Calculated properties

Zr6CoIn2 (space group P-62m) by DFT (r2SCAN) => E_form -0.30 eV atom⁻¹
Zr5Al3C2 (space group P6_3/mmc) by DFT (r2SCAN) => E_form -0.62 eV atom⁻¹
Li2NiN (space group Cmcm) by DFT-PBEsol => mean atomic volume 10.2 Å^3/atom
Ti2MnIn (space group P4/mmm) by DFT (r2SCAN) => shear modulus μ 64 GPa, elastic modulus (E) 165 GPa
Bi2IrO7 (space group C2/c) by r2SCAN+rVV10 => theoretical density 9.64 g/cm³, energy above the convex hull of competing phases 162 meV atom⁻¹, atomization energy per atom 4.12 eV atom⁻¹, DOS at the Fermi level 0.13 per eV per atom
NbCuSiSb (space group P4/nmm) by r2SCAN+rVV10 => mean atomic volume 16.9 Å^3/atom
MoMnFe (space group P4_122) by DFT (r2SCAN) => bulk modulus K 153 GPa
Y8MnFe4Sc2GaO24 (space group I41) by DFT (r2SCAN) (remark: the magnetic order is undecided) => maximum on-site magnetic moment 3.66 Bohr magnetons, μ0M 0.09 T, ferromagnetic stabilization energy relative to the lowest competing magnetic order -15 meV per magnetic atom
CoPd5ZnS2 (space group I-4m2), double counting: fixed, bands: pbesol, kelvin: 600 by PBEsol+DMFT at 600 K with a fixed double counting, paramagnetic => paramagnetic DMFT band gap 0.0 eV, DFT+DMFT mass enhancement factor 1.43, γ per formula unit (DMFT) 22.3 mJ/(mol K²), maximum single-axis long-lived local moment of the paramagnetic phase from DMFT 0.69 Bohr magnetons, highest DMFT-calculated instantaneous local moment along the quantization axis 1.65 Bohr magnetons
Sc2Pd5Bi3 (space group P4/mmm) by r2SCAN+rVV10 => E_form -0.53 eV atom⁻¹
hexagonal ε-niobium nitride, (20-21) slab by DFT (r2SCAN) => surface formation energy 1.56 J/m²
Nb5Sn3 (space group I4/mcm) by DFT (r2SCAN) => theoretical density 8.82 g/cm³, energy above the convex hull of competing phases 10 meV atom⁻¹, atomization energy per atom 5.43 eV atom⁻¹, DOS at the Fermi level 0.46 per eV per atom